Simulation summary

Task: estimate the PBEsol result for tetragonal Ni₉Pt₂Fe (space group P4/mmm, #123) (+3% biaxial strain in the (110) plane, other dimensions held).
Answer: near-Fermi-level density of states (DOS, window half-width ≈ 0.4 eV) 1.323 states/eV per atom, spin polarization P close to the Fermi level -54.36 %, maximum atom-resolved spin moment 2.899 Bohr magnetons, E_strained − E_unstrained 31.29 meV atom⁻¹ and average in-plane stress (tensile positive) 13.95 GPa

Q: What does r2SCAN+rVV10 give for tetragonal Al₈NiLa₂ (space group P4/mmm, #123)?
A: The near-Fermi-level density of states (DOS, window half-width ≈ 0.4 eV) is 0.354 states/eV per atom.

Task: estimate the r2SCAN result for orthorhombic Ni₄SiGe₃ (space group Pmn2₁, #31) (+3% uniaxial strain along [001]).
Answer: near-Fermi-level density of states (DOS, window half-width ≈ 0.4 eV) 0.313 states/eV per atom, E_strained − E_unstrained 4.688 meV atom⁻¹ and uniaxial stress (+ tensile, − compressive) 3.802 GPa

Q: What does LDA give for tetragonal TaRhBa₃O₇ (space group I4mm, #107) (remark: doubtful)?
A: The near-Fermi-level density of states (DOS, window half-width ≈ 0.4 eV) is 0.201 states/eV per atom.

Task: estimate the RPBE result for orthorhombic In₈CuAg₃ (space group C222, #21) (remark: doubtful).
Answer: near-Fermi-level density of states (DOS, window half-width ≈ 0.4 eV) 0.360 states/eV per atom

Q: What does LAK give for Co9S8 (space group Fm-3m)?
A: The near-Fermi-level density of states (DOS, window half-width ≈ 0.4 eV) is 0.428 states/eV per atom.

Q: What does PBE give for orthorhombic In₂Ir (space group Fddd, #70)?
A: The near-Fermi-level density of states (DOS, window half-width ≈ 0.4 eV) is 0.544 states/eV per atom.

Q: What does PBEsol give for NiZn5O6 (space group P3m1) (+2% biaxial strain in the (0001) plane)?
A: The near-Fermi-level density of states (DOS, window half-width ≈ 0.4 eV) is 0.168 states/eV per atom, the spin polarization P close to the Fermi level is -73.18 %, the maximum atom-resolved spin moment is 1.529 Bohr magnetons, the E_strained − E_unstrained is 4.733 meV atom⁻¹ and the average in-plane stress (tensile positive) is 3.562 GPa.

Task: estimate the PBE+D3(BJ) result for hexagonal ZrW₃S₄Se₄ (space group P6̄m2, #187) (-1.2% biaxial strain in the (0001) plane).
Answer: near-Fermi-level density of states (DOS, window half-width ≈ 0.4 eV) 0.259 states/eV per atom, E_strained − E_unstrained 3.695 meV atom⁻¹ and average in-plane stress (tensile positive) -2.445 GPa

Q: What does SCAN give for monoclinic Ni₃CoTi₄Si₄ (space group Pm, #6)?
A: The near-Fermi-level density of states (DOS, window half-width ≈ 0.4 eV) is 0.569 states/eV per atom.

Task: estimate the PBEsol result for trigonal Cu₃Mg₃S₅Se (space group P3m1, #156).
Answer: near-Fermi-level density of states (DOS, window half-width ≈ 0.4 eV) 0.524 states/eV per atom

Task: estimate the PBE result for trigonal NbW₂VS₈ (space group P3m1, #156) (+2.25% biaxial strain in the (0001) plane) (remark: doubtful: the average over energy may be far from the value at the Fermi level itself, and can even change the other way).
Answer: near-Fermi-level density of states (DOS, window half-width ≈ 0.4 eV) 0.320 states/eV per atom and spin polarization P close to the Fermi level -11.81 %

Q: What does PBE give for tetragonal ZnPdMn₂ (space group P4/mmm, #123)?
A: The near-Fermi-level density of states (DOS, window half-width ≈ 0.4 eV) is 0.801 states/eV per atom and the maximum atom-resolved spin moment is 3.665 Bohr magnetons.

Q: What does WC give for V3S4 (space group P63/m) (+1.6% uniaxial strain along [11-20], other dimensions held)?
A: The near-Fermi-level density of states (DOS, window half-width ≈ 0.4 eV) is 0.590 states/eV per atom.

Task: estimate the revTPSS result for ZrTi7Si8 (space group Pmmm).
Answer: near-Fermi-level density of states (DOS, window half-width ≈ 0.4 eV) 0.590 states/eV per atom

Task: estimate the PBE result for trigonal Pb₅SnC₄Ge₂ (space group P3m1, #156) (at 2 GPa).
Answer: near-Fermi-level density of states (DOS, window half-width ≈ 0.4 eV) 0.239 states/eV per atom